[SevenNet-0 (machine-learned potential)] rhombohedral Hf2AlC (hafnium aluminum carbide) in R3m: elastic modulus C44 = 43.33 GPa, Hill-averaged Poisson ratio = 0.328, polycrystalline longitudinal sound velocity = 4.481 km s⁻¹, aggregate shear-wave velocity VS = 2.267 km s⁻¹, ΘD (elastic) = 295.1 K
[HSE06] tetragonal Au4Si (gold silicide) in I-42m, -4.5% uniaxial strain along [110], other dimensions held: calculated energy gap = 0.00 eV
[MEAM (force field)] PdCo8 in I4/mmm, +3% biaxial strain in the (001) plane: E(ε) − E(0) = 21.37 meV per atom, half-trace of the in-plane stress tensor (compression negative) = 9.011 GPa
[PBEsol] tetragonal Rb2BeCdAs2 (rubidium beryllium cadmium arsenide) in P-4m2: heat of formation = -0.25 eV/atom
[HSE06] orthorhombic Mg2OS in Pmmn: heat of formation = -2.13 eV/atom
[r2SCAN] trigonal BaTa2O6 (barium tantalum oxide) in P-31m, -0.8% biaxial strain in the (0001) plane: a = 5.318 Å, lattice parameter c = 5.724 Å, crystal density = 7.049 g/cm^3, mean nearest-neighbour (NN) spacing = 2.068 Å, shortest bond length from Ta to its first coordination sphere = 1.987 Å, largest Ta–ligand distance in the first coordination shell = 1.987 Å [measured: unstrained BaTa2O6 (hexagonal, P6/mmm): density 7.65 g/cm³ (experimental density)]
[LDA] Zr2N2Te in P63/mmc, +2% biaxial strain in the (0001) plane, other dimensions held: calculated energy gap = 0.00 eV
[rev-vdW-DF2] TiNbAlC in P63mc: calculated energy gap = 0.00 eV
[r2SCAN] Ca3PbTe2Br4 in Pm (remark: doubtful: it includes the strain energy of another functional's geometry): E_mix (ref. Pb2TeBr2 and Ca2TeBr2, both R-3m) = -0.672 meV per atom
[PET-OMat-S (machine-learned potential)] tetragonal SrMgPtGe2 (strontium magnesium platinum germanide) in I-4m2 (remark: without LO-TO splitting): maximum zone-center phonon frequency (no LO-TO splitting) = 277 cm⁻¹
[r2SCAN] tetragonal Sr3LaFe4C4 (strontium lanthanum iron carbide) in I4mm, on the lattice of Ca3LaFe4C4 (remark: without LO-TO splitting): maximum zone-center phonon frequency (no LO-TO splitting) = 637 cm⁻¹
[HSE06] Nb4MoAl in P4/mmm: electronic DOS in a window of about ±0.2 eV centered on the Fermi energy = 0.473 states/eV per atom
[PBEsol] rhombohedral Ga8PAs5Sb2 in R3m: average volume per atom = 23.8 Å³/atom
[PBEsol] orthorhombic SrPd2Al intermetallic in Pmmn: electrical resistivity at 300 K = 10.2 μΩ·cm
[r2SCAN] tetragonal GeSi2C2Sn in I-4m2: heat of formation = 0.42 eV/atom
[PBEsol] monoclinic CsHF in C2/m, -1.5% uniaxial strain along [100]: softest optical mode frequency at q = 0 (negative if unstable) = 35.00 cm⁻¹, mean electronic dielectric constant ε∞ = 2.206, directionally averaged long-wavelength refractive index = 1.485
[HSE06] TiRuGe in P63/mmc (remark: doubtful: it includes the strain energy of another functional's geometry): heat of formation = -0.67 eV/atom
[r2SCAN] rhombohedral Zn3CdS3Se in R3m: hole conductivity effective mass (directional harmonic mean) = 0.367 m_e
[PET-OMat-S (machine-learned potential)] orthorhombic FePtNi2 intermetallic in F222: average volume per atom = 12.3 Å³/atom
[HSE06] monoclinic WYMgSrO6 in Cm: calculated energy gap = 0.00 eV
[HSE06] orthorhombic NbTa2AsN2 in Amm2: ΘD (elastic) = 550.7 K
[HSE06] CsCl-type AlRh, -2% uniaxial strain along [110]: average volume per atom = 13.0 Å³/atom
[r²SCANh] trigonal BaSrAg2P2 (barium strontium silver phosphide) in P-3m1: calculated minimum direct band gap = 1.198 eV
[N12] hexagonal AuGa intermetallic in P-6m2 (remark: without LO-TO splitting): maximum zone-center phonon frequency (no LO-TO splitting) = 150 cm⁻¹
[MACE-MPA-0 (machine-learned potential)] Mo2Rh3Ag3 in Amm2 (remark: without LO-TO splitting): maximum zone-center phonon frequency (no LO-TO splitting) = 187 cm⁻¹
[PBEsol] rhombohedral LaNiPtGa intermetallic in R3m (remark: without LO-TO splitting): maximum zone-center phonon frequency (no LO-TO splitting) = 228 cm⁻¹
[G0W0+BSE] monoclinic Li2CaI4 (lithium calcium iodide) in C2/m: Eb (lowest direct exciton) = 1.038 eV, EX (lowest bright state) = 5.724 eV, n(589 nm) with excitonic effects = 1.863
[r2SCAN] trigonal AlGa2BSb4 in P3m1, +2% biaxial strain in the (0001) plane, other dimensions held: mean nearest-neighbour (NN) spacing = 2.549 Å, shortest bond length from Ga to its first coordination sphere = 2.632 Å, largest Ga–ligand distance in the first coordination shell = 2.675 Å
[HSE06] cubic Ba2HfTaO6 (barium hafnium tantalum oxide) in Fm-3m: electronic DOS in a window of about ±0.2 eV centered on the Fermi energy = 0.163 states/eV per atom
[LDA] hexagonal AlCu intermetallic in P6/mmm, +2.4% uniaxial strain along [1-100], other dimensions held: electronic DOS in a window of about ±0.2 eV centered on the Fermi energy = 0.299 states/eV per atom, uniaxial stress σ (positive in tension) = 5.269 GPa
[r²SCAN50] rhombohedral Ga4InP3Sb2 in R3m: calculated energy gap = 2.38 eV
[HSE06] tetragonal CuInTe2 (copper indium telluride) in I-42d: calculated energy gap = 1.04 eV [measured: band gap 0.98 eV (chalcopyrite)]